First-principles data

| formula | case | method | remark | result |
|---|---|---|---|---|
| F in place of one Si atom 4.4 Å below the Si-terminated tetragonal MoSi2(112) surface | - | rev-vdW-DF2 | - | height of F above the clean surface's top atoms -4.11 Å; displacement of F from the lattice site 0.51 Å; distance from F to the nearest Mo 2.15 Å; distance from F to the nearest Si 2.48 Å; Bader charge of F -0.77 e; largest displacement of a host atom 0.23 Å |
| Al/Ir-terminated IrAl(110) with one Ir atom 2.3 Å below the surface replaced by F | relaxed F position: off-site | rev-vdW-DF2 | - | height of F above the clean surface's top atoms -1.89 Å; displacement of F from the lattice site 0.83 Å; distance from F to the nearest Al 2.04 Å; Bader charge of F -0.95 e; largest displacement of a host atom 0.19 Å |
| substitutional F at a site 4.6 Å below the Mo(100) surface | relaxed F position: off-site | rev-vdW-DF2 | - | height of F above the clean surface's top atoms -4.55 Å; displacement of F from the lattice site 1.03 Å; distance from F to the nearest Mo 2.20 Å; Bader charge of F -0.77 e; largest displacement of a host atom 0.08 Å |
| Co/Si-terminated CoSi2(110) with one Si atom 1.9 Å below the surface replaced by F | - | rev-vdW-DF2 | metastable, as the impurity lies over 1 eV lower away from the site | height of F above the clean surface's top atoms -2.34 Å; displacement of F from the lattice site 0.56 Å; distance from F to the nearest Co 2.11 Å; distance from F to the nearest Si 2.54 Å; Bader charge of F -0.71 e; largest displacement of a host atom 0.23 Å |
| F substituting for one Ni atom at a depth of 3.3 Å in Ni/Si-terminated NiSi(010) | fluorine atom shifts off its nominal site on relaxing, crystal axes b < a < c | rev-vdW-DF2 | - | height of F above the clean surface's top atoms -3.58 Å; displacement of F from the lattice site 1.02 Å; distance from F to the nearest Si 1.84 Å; Bader charge of F -0.98 e; largest displacement of a host atom 0.38 Å |
| Si-terminated C54 TiSi2(111) slab with F substituted at one Si site 3.1 Å below the surface | lattice constants ordered a < b < c | rev-vdW-DF2 | the clean surface is partly reconstructed | height of F above the clean surface's top atoms -3.82 Å; displacement of F from the lattice site 0.72 Å; distance from F to the nearest Ti 2.06 Å; Bader charge of F -0.80 e; largest displacement of a host atom 0.52 Å |
| substitutional F at the Ir site 3.5 Å below the Si-terminated IrSi(011) surface | fluorine atom shifts off its nominal site on relaxing, crystal axes b < a < c | rev-vdW-DF2 | - | height of F above the clean surface's top atoms -3.82 Å; displacement of F from the lattice site 1.35 Å; distance from F to the nearest Si 1.77 Å; distance from F to the nearest Ir 2.18 Å; Bader charge of F -0.85 e; largest displacement of a host atom 0.66 Å |
| F/Al3Sc(111) (Al–Sc-terminated surface) | most favorable site of the most weakly adsorbed atom at a surface coverage of 4.6 F atoms per nm² (4 per supercell), the rest left on the surface | rev-vdW-DF2 | - | height of F above the clean surface's top atoms 1.19 Å; distance from F to the nearest Al 1.82 Å; distance from F to the nearest Sc 2.16 Å; distance from F to the nearest other F of the layer 2.54 Å; Bader charge of F -0.89 e |
| F substituting for one Si atom at a depth of 5.3 Å in Si-terminated ZrSi2(021) | axes c < a < b | rev-vdW-DF2 | - | height of F above the clean surface's top atoms -4.92 Å; displacement of F from the lattice site 0.76 Å; distance from F to the nearest Zr 2.26 Å; Bader charge of F -0.81 e; largest displacement of a host atom 0.14 Å |
| F_Sc in ScSi(010) (Sc-terminated, top-plane site) | axes c < a < b, F relaxes off the site | rev-vdW-DF2 | run without spin, though it may be magnetic; metastable, as the impurity lies over 1 eV lower away from the site | height of F above the clean surface's top atoms -1.47 Å; displacement of F from the lattice site 1.53 Å; distance from F to the nearest Si 1.88 Å; distance from F to the nearest Sc 2.17 Å; Bader charge of F -0.92 e; largest displacement of a host atom 0.23 Å |
| Al/Ru-terminated RuAl(110) with one outermost Al atom replaced by F | relaxed F position: off-site | rev-vdW-DF2 | - | height of F above the clean surface's top atoms 1.41 Å; displacement of F from the lattice site 2.35 Å; distance from F to the nearest Al 1.79 Å; Bader charge of F -0.82 e; largest displacement of a host atom 0.26 Å |
| fluorine atom adsorbed on the (0001) surface of ruthenium | 1.7 × 10¹⁴ F atoms/cm², lowest-energy position | rev-vdW-DF2 | - | height of F above the clean surface's top atoms 1.66 Å; distance from F to the nearest Ru 2.27 Å; Bader charge of F -0.65 e |
| transition-state structure for F diffusing into Mo3Si(110) (Si termination) | between the most favorable site in the first 2.15 Å below the surface and the most favorable one 2.15–4.3 Å down, 1.5 F atoms/nm² | rev-vdW-DF2 | - | height of F above the clean surface's top atoms -3.63 Å; distance from F to the nearest Si 1.75 Å; distance from F to the nearest Mo 2.08 Å; Bader charge of F -0.95 e |
| subsurface interstitial F under the Al(111) surface | 2.0 F atoms/nm², most stable site 2.15 to 4.3 Å deep | rev-vdW-DF2 | - | height of F above the clean surface's top atoms -2.97 Å; distance from F to the nearest Al 2.04 Å; Bader charge of F -1.13 e |
| interstitial fluorine just below the iridium (111) surface | 6 F adatoms per cell (10.3 nm⁻²), the most weakly bound one moved to its preferred site between 2.15 and 4.3 Å deep while the rest remain adsorbed | rev-vdW-DF2 | - | height of F above the clean surface's top atoms -3.43 Å; distance from F to the nearest Ir 1.99 Å; distance from F to the nearest other F of the layer 5.93 Å; Bader charge of F -0.62 e |
| F substituting for one Si atom at a depth of 5.0 Å in Si/Ti-terminated TiSi(210) | axes b < c < a, F relaxes off the site | rev-vdW-DF2 | - | height of F above the clean surface's top atoms -4.93 Å; displacement of F from the lattice site 0.81 Å; distance from F to the nearest Ti 1.97 Å; Bader charge of F -0.84 e; largest displacement of a host atom 0.13 Å |